Computed values

Calculations on the band of the O-H stretch of weakly hydrogen-bonded OH bonded to Si (2 modes per cell) at the reacting site before the step O-H* + O-HfBr3* → (O)2HfBr2* + HBr (earlier: HfBr4 binds at O-H and loses Br as HBr) on amorphous SiO2 with 4.1 OH per nm² (1.5 nm² cell) with DFT (PBEsol) (remark: not checked against measurements; one small patch, and a learned potential made the glass; rough, from few k-points) yield an infrared intensity (per cell, summed over both in-plane directions) of 780 km/mol.